Calculated properties

Crystal  Symmetry  Method  Computed least direct gap [eV]
KLaPdO3  C2/m  HSE06  2.57